Calculations on CaPbP2O8 [C2/c] (on the lattice of CaGeP2O8) with DFT (PBEsol) yield an onset of the high-absorption region (α ≥ 10/μm) of 3.135 eV, a 589 nm reflectivity of 12.42 %, a refractive index n (λ = 589 nm) of 2.088, an extinction coefficient k at 589 nm of 0.000, a refractive index n (λ = 193 nm) of 1.856 and an extinction coefficient k at 193 nm of 0.247. Calculations on antifluorite dipotassium hexachlororhenate with WC (remark: not the ground state) yield an onset of the high-absorption region (α ≥ 10/μm) of 2.806 eV, a 589 nm reflectivity of 14.05 %, a refractive index n (λ = 589 nm) of 2.199, an extinction coefficient k at 589 nm of 0.000, a refractive index n (λ = 193 nm) of 1.985 and an extinction coefficient k at 193 nm of 0.586. With HSE06+D3, we obtain for β-gallium monoselenide an onset of the high-absorption region (α ≥ 10/μm) of 3.619 eV, a 589 nm reflectivity of 21.98 %, a refractive index n (λ = 589 nm) of 2.765, an extinction coefficient k at 589 nm of 0.025, a refractive index n (λ = 193 nm) of 2.044 and an extinction coefficient k at 193 nm of 2.128. As measured, GaSe (phase not stated) has a refractive index of 3 (at 514 nm). With r²SCAN+D3(BJ), we obtain for S2 Se3 Te1 W3 [Cm] ([100]–[010] shear strain: +6.75%) an onset of the high-absorption region (α ≥ 10/μm) of 1.793 eV, a 589 nm reflectivity of 40.12 %, a refractive index n (λ = 589 nm) of 4.374, an extinction coefficient k at 589 nm of 0.584, a refractive index n (λ = 193 nm) of 2.043 and an extinction coefficient k at 193 nm of 2.287. Calculations on high-pressure clinoenstatite (magnesium metasilicate) [C2/c] (+1% (100) biaxial strain) with DD-RSH-CAM yield an onset of the high-absorption region (α ≥ 10/μm) of 10.21 eV, a 589 nm reflectivity of 4.516 %, a refractive index n (λ = 589 nm) of 1.540, an extinction coefficient k at 589 nm of 0.000, a refractive index n (λ = 193 nm) of 1.615 and an extinction coefficient k at 193 nm of 0.000. In the lab, unstrained MgSiO3 (clinoenstatite) shows a refractive index of 1.654 (at 589 nm, single listed index). Calculations on Be1 Mg2 Se1 Te2 [Imm2] (+1.2% (010) biaxial strain) with DFT (r2SCAN) yield an onset of the high-absorption region (α ≥ 10/μm) of 3.999 eV, a 589 nm reflectivity of 18.75 %, a refractive index n (λ = 589 nm) of 2.528, an extinction coefficient k at 589 nm of 0.000, a refractive index n (λ = 193 nm) of 1.978 and an extinction coefficient k at 193 nm of 2.390. With evGW0@r²SCAN, we obtain for zirconium orthogermanate [C2/m] an onset of the high-absorption region (α ≥ 10/μm) of 7.111 eV, a 589 nm reflectivity of 8.694 %, a refractive index n (λ = 589 nm) of 1.836, an extinction coefficient k at 589 nm of 0.000, a refractive index n (λ = 193 nm) of 2.194 and an extinction coefficient k at 193 nm of 0.000. Calculations on Cs3SF [Pm-3m] (on the lattice of Rb3SF) with hybrid DFT (HSE06) yield an onset of the high-absorption region (α ≥ 10/μm) of 3.891 eV, a 589 nm reflectivity of 10.62 %, a refractive index n (λ = 589 nm) of 1.966, an extinction coefficient k at 589 nm of 0.000, a refractive index n (λ = 193 nm) of 1.320 and an extinction coefficient k at 193 nm of 0.730. With DFT (r2SCAN), we obtain for Ag1 Cl1 H2 O1 [Pmma] (-2% (001) biaxial strain) an onset of the high-absorption region (α ≥ 10/μm) of 4.425 eV, a 589 nm reflectivity of 9.319 %, a refractive index n (λ = 589 nm) of 1.879, an extinction coefficient k at 589 nm of 0.002, a refractive index n (λ = 193 nm) of 1.970 and an extinction coefficient k at 193 nm of 0.560. With DFT (PBEsol), we obtain for Ga2 In1 N5 Y2 [I4mm] an onset of the high-absorption region (α ≥ 10/μm) of 2.368 eV, a 589 nm reflectivity of 29.92 %, a refractive index n (λ = 589 nm) of 3.378, an extinction coefficient k at 589 nm of 0.335, a refractive index n (λ = 193 nm) of 2.151 and an extinction coefficient k at 193 nm of 1.777. With rev-vdW-DF2, we obtain for 2H-tungsten(IV) selenide ([1-100]–[11-20] shear strain: +1.12%) an onset of the high-absorption region (α ≥ 10/μm) of 1.812 eV, a 589 nm reflectivity of 44.19 %, a refractive index n (λ = 589 nm) of 4.774, an extinction coefficient k at 589 nm of 0.936, a refractive index n (λ = 193 nm) of 1.649 and an extinction coefficient k at 193 nm of 2.378. Measurements on unstrained WSe2 (P63/mmc) find a refractive index of 4.5. Calculations on Rb2SnH5F [I4mm] with hybrid DFT (HSE06) yield an onset of the high-absorption region (α ≥ 10/μm) of 5.556 eV, a 589 nm reflectivity of 6.145 %, a refractive index n (λ = 589 nm) of 1.659, an extinction coefficient k at 589 nm of 0.000, a refractive index n (λ = 193 nm) of 2.120 and an extinction coefficient k at 193 nm of 0.426. With DFT (r2SCAN), we obtain for Al1 In1 La2 O6 [R-3] an onset of the high-absorption region (α ≥ 10/μm) of 5.283 eV, a 589 nm reflectivity of 12.98 %, a refractive index n (λ = 589 nm) of 2.127, an extinction coefficient k at 589 nm of 0.000, a refractive index n (λ = 193 nm) of 2.481 and an extinction coefficient k at 193 nm of 0.998. With hybrid DFT (HSE06), we obtain for As1 Bi1 Cs4 O5 [Cm] (lattice parameters set to Cs4BiSbO5 values) an onset of the high-absorption region (α ≥ 10/μm) of 3.697 eV, a 589 nm reflectivity of 8.871 %, a refractive index n (λ = 589 nm) of 1.848, an extinction coefficient k at 589 nm of 0.000, a refractive index n (λ = 193 nm) of 1.931 and an extinction coefficient k at 193 nm of 0.547. With DFT (PBEsol), we obtain for CsCl-type SrTe [Pm-3m] (at 3 GPa) an onset of the high-absorption region (α ≥ 10/μm) of 1.625 eV, a 589 nm reflectivity of 30.12 %, a refractive index n (λ = 589 nm) of 3.234, an extinction coefficient k at 589 nm of 0.765, a refractive index n (λ = 193 nm) of 1.646 and an extinction coefficient k at 193 nm of 2.349. Measurements on SrTe (Fm-3m) at ambient pressure find a refractive index of 2.408 (at 589 nm). Calculations on trilithium nitride [Pm-3m] with B1WC yield an onset of the high-absorption region (α ≥ 10/μm) of 3.148 eV, a 589 nm reflectivity of 15.50 %, a refractive index n (λ = 589 nm) of 2.299, an extinction coefficient k at 589 nm of 0.000, a refractive index n (λ = 193 nm) of 1.445 and an extinction coefficient k at 193 nm of 1.122. In experiments on Li3N (P6/mmm), the refractive index is 2.12 (at 589 nm, only one index listed). With DFT (r2SCAN), we obtain for Ag1 Ba1 P1 S4 [I-4] (remark: doubtful: it relaxed to a cell whose proportions differ from the given one's by over 8%) an onset of the high-absorption region (α ≥ 10/μm) of 3.307 eV, a 589 nm reflectivity of 16.42 %, a refractive index n (λ = 589 nm) of 2.363, an extinction coefficient k at 589 nm of 0.000, a refractive index n (λ = 193 nm) of 1.932 and an extinction coefficient k at 193 nm of 1.245. Calculations on Al3 Ga2 P5 [Cm] (-0.75% [100] uniaxial strain) with N12 yield an onset of the high-absorption region (α ≥ 10/μm) of 3.156 eV, a 589 nm reflectivity of 28.88 %, a refractive index n (λ = 589 nm) of 3.323, an extinction coefficient k at 589 nm of 0.000, a refractive index n (λ = 193 nm) of 1.313 and an extinction coefficient k at 193 nm of 2.833. Calculations on As1 Li1 S1 Se1 [Cm] (-1% (100) biaxial strain) with DFT (PBEsol) yield an onset of the high-absorption region (α ≥ 10/μm) of 0.544 eV, a 589 nm reflectivity of 50.15 %, a refractive index n (λ = 589 nm) of 2.660, an extinction coefficient k at 589 nm of 2.819, a refractive index n (λ = 193 nm) of 2.066 and an extinction coefficient k at 193 nm of 1.829. Calculations on krypton [Im-3m] with GW (G0W0@HSE06) yield an onset of the high-absorption region (α ≥ 10/μm) of 12.07 eV, a 589 nm reflectivity of 2.296 %, a refractive index n (λ = 589 nm) of 1.357, an extinction coefficient k at 589 nm of 0.000, a refractive index n (λ = 193 nm) of 1.402 and an extinction coefficient k at 193 nm of 0.000. Measurements on Kr (solid, Fm-3m) find a refractive index of 1.346 (at 546.1 nm, solid at the triple point). With hybrid DFT (HSE06), we obtain for Al3 B1 In1 P5 [R3m] an onset of the high-absorption region (α ≥ 10/μm) of 3.602 eV, a 589 nm reflectivity of 25.47 %, a refractive index n (λ = 589 nm) of 3.036, an extinction coefficient k at 589 nm of 0.058, a refractive index n (λ = 193 nm) of 2.249 and an extinction coefficient k at 193 nm of 3.080. Calculations on cadmium diarsenate [P-1] (lattice parameters set to Mg2As2O7 values) with DFT (r2SCAN) yield an onset of the high-absorption region (α ≥ 10/μm) of 4.546 eV, a 589 nm reflectivity of 10.64 %, a refractive index n (λ = 589 nm) of 1.968, an extinction coefficient k at 589 nm of 0.000, a refractive index n (λ = 193 nm) of 2.136 and an extinction coefficient k at 193 nm of 0.547. With DFT (r2SCAN), we obtain for HgZn7S6Se2 [P3m1] an onset of the high-absorption region (α ≥ 10/μm) of 3.264 eV, a 589 nm reflectivity of 20.46 %, a refractive index n (λ = 589 nm) of 2.645, an extinction coefficient k at 589 nm of 0.121, a refractive index n (λ = 193 nm) of 2.641 and an extinction coefficient k at 193 nm of 2.118. Calculations on Hg1 Mg5 S4 Se2 [P3m1] ((11-20) biaxial strain, ε∥ = -4.5%, ε⊥ = 0) with LAK yield an onset of the high-absorption region (α ≥ 10/μm) of 4.091 eV, a 589 nm reflectivity of 16.23 %, a refractive index n (λ = 589 nm) of 2.349, an extinction coefficient k at 589 nm of 0.039, a refractive index n (λ = 193 nm) of 3.025 and an extinction coefficient k at 193 nm of 0.892. With DFT (PBEsol), we obtain for orthorhombic caesium lead bromide [Pnma] (-0.8% [010] uniaxial strain) an onset of the high-absorption region (α ≥ 10/μm) of 3.665 eV, a 589 nm reflectivity of 15.68 %, a refractive index n (λ = 589 nm) of 2.311, an extinction coefficient k at 589 nm of 0.000, a refractive index n (λ = 193 nm) of 1.138 and an extinction coefficient k at 193 nm of 0.800. With DFT (r2SCAN), we obtain for Ag2GeSTe2 [Cmc21] (+0.8% uniaxial strain along [100]) an onset of the high-absorption region (α ≥ 10/μm) of 1.005 eV, a 589 nm reflectivity of 30.56 %, a refractive index n (λ = 589 nm) of 2.958, an extinction coefficient k at 589 nm of 1.173, a refractive index n (λ = 193 nm) of 1.818 and an extinction coefficient k at 193 nm of 1.975. With DFT (r2SCAN), we obtain for chalcopyrite magnesium silicon diphosphide (+1% [100] uniaxial strain, lateral dimensions fixed) an onset of the high-absorption region (α ≥ 10/μm) of 3.073 eV, a 589 nm reflectivity of 27.27 %, a refractive index n (λ = 589 nm) of 3.186, an extinction coefficient k at 589 nm of 0.002, a refractive index n (λ = 193 nm) of 1.818 and an extinction coefficient k at 193 nm of 2.488. With DFT (r2SCAN), we obtain for CdHfF6 [P4/mmm] (P4/mmm order with 33% unlike pairs) an onset of the high-absorption region (α ≥ 10/μm) of 6.426 eV, a 589 nm reflectivity of 3.038 %, a refractive index n (λ = 589 nm) of 1.422, an extinction coefficient k at 589 nm of 0.000, a refractive index n (λ = 193 nm) of 1.637 and an extinction coefficient k at 193 nm of 0.147. Calculations on SrGe2Br6 [C2/m] with Hartree-Fock yield an onset of the high-absorption region (α ≥ 10/μm) of 9.387 eV, a 589 nm reflectivity of 7.568 %, a refractive index n (λ = 589 nm) of 1.759, an extinction coefficient k at 589 nm of 0.000, a refractive index n (λ = 193 nm) of 1.934 and an extinction coefficient k at 193 nm of 0.000. With r²SCAN+D3(BJ), we obtain for Cl3 O1 P1 [Pmn21] (3 GPa) an onset of the high-absorption region (α ≥ 10/μm) of 5.934 eV, a 589 nm reflectivity of 8.167 %, a refractive index n (λ = 589 nm) of 1.800, an extinction coefficient k at 589 nm of 0.000, a refractive index n (λ = 193 nm) of 2.225 and an extinction coefficient k at 193 nm of 0.302. With DFT (r2SCAN), we obtain for Cd1 Na2 Se4 Si1 [I-42m] an onset of the high-absorption region (α ≥ 10/μm) of 3.116 eV, a 589 nm reflectivity of 17.94 %, a refractive index n (λ = 589 nm) of 2.469, an extinction coefficient k at 589 nm of 0.021, a refractive index n (λ = 193 nm) of 2.334 and an extinction coefficient k at 193 nm of 1.266. Calculations on Zn5HgSe3Te3 [P3m1] with hybrid DFT (HSE06) yield an onset of the high-absorption region (α ≥ 10/μm) of 3.178 eV, a 589 nm reflectivity of 23.37 %, a refractive index n (λ = 589 nm) of 2.858, an extinction coefficient k at 589 nm of 0.187, a refractive index n (λ = 193 nm) of 2.317 and an extinction coefficient k at 193 nm of 2.111.